Calculated properties

Compound  Space group  System  Theory  Remark  Result
wurtzite GaN  -  nitrogen self-interstitial complexed with substitutional boron on the gallium site ($\mathrm{N_{i}}$–$\mathrm{B_{Ga}}$), net charge -1 e  r2SCAN meta-GGA  such values missed their lab check  defect-induced change in the 1s binding energy of one nitrogen atom 0.7 Å from the center of the defect (initial-state model, relative to the perfect crystal) -1.47 eV; defect-induced change in the 1s binding energy of one nitrogen atom 1.8 Å from the center of the defect (initial-state model, relative to the perfect crystal) -0.95 eV; defect-induced change in the 1s binding energy of one nitrogen atom 2.0 Å from the center of the defect (initial-state model, relative to the perfect crystal) -0.16 eV; initial-state N 1s BE shift vs. the perfect crystal (avg. of 2 atoms, 2.1 Å from defect center) -0.30 eV; initial-state N 1s BE shift vs. the perfect crystal (avg. of 2 atoms, 3.3 Å from defect center) -0.63 eV
beta-Si3N4  P63/m  interstitial O next to interstitial O, charge -2, on the N site with 3 Si at 1.73 to 1.74 Å  r2SCAN meta-GGA  such values missed their lab check  initial-state N 1s ΔBE referenced to the defect-free host (1 atom, distance to defect center 2.9 Å, algebraic maximum over 3 nonequivalent sites at that distance) 0.03 eV; initial-state N 1s ΔBE referenced to the defect-free host (1 atom, distance to defect center 3.0 Å, algebraic minimum over 2 nonequivalent sites at that distance) -2.21 eV; initial-state chemical shift of the nitrogen 1s binding energy, referenced to the perfect lattice, for the atom with the higher value of 2 distinct kinds lying 3.0 Å from the centre of the defect -1.69 eV; initial-state N 1s ΔBE referenced to the defect-free host (1 atom, distance to defect center 3.1 Å, algebraic minimum over 2 nonequivalent sites at that distance) -1.42 eV; initial-state chemical shift of the nitrogen 1s binding energy, referenced to the perfect lattice, for the atom with the higher value of 2 distinct kinds lying 3.1 Å from the centre of the defect -1.30 eV; defect-induced change in the 2p binding energy of one silicon atom 3.1 Å from the center of the defect (initial-state model, relative to the perfect crystal) -1.06 eV
2H-AlN  -  substitutional carbon on the nitrogen site (CN), net charge -1 e  r2SCAN meta-GGA  such values missed their lab check  initial-state N 1s BE shift vs. the perfect crystal (avg. of 10 atoms, 3.1 Å from defect center) -0.59 eV
sinoite (Si$_2$N$_2$O)  -  substitutional phosphorus on the silicon site complexed with substitutional carbon on the nitrogen site (PSi–CN), net charge 0 e  r2SCAN meta-GGA  such values missed their lab check  defect-induced change in the 1s binding energy of one nitrogen atom 3.1 Å from the center of the defect (initial-state model, relative to the perfect crystal) -0.17 eV; defect-induced change in the 1s binding energy of one oxygen atom 3.2 Å from the center of the defect (initial-state model, relative to the perfect crystal) -0.24 eV; defect-induced change in the 2p binding energy of one silicon atom 3.4 Å from the center of the defect (initial-state model, relative to the perfect crystal) 0.32 eV; initial-state N 1s BE shift vs. the perfect crystal (avg. of 2 atoms, 3.6 Å from defect center) -0.20 eV; initial-state Si 2p ΔBE referenced to the defect-free host (1 atom, distance to defect center 3.6 Å, algebraic minimum over 2 nonequivalent sites at that distance) 0.18 eV; initial-state chemical shift of the silicon 2p binding energy, referenced to the perfect lattice, for the atom with the higher value of 2 distinct kinds lying 3.6 Å from the centre of the defect 0.24 eV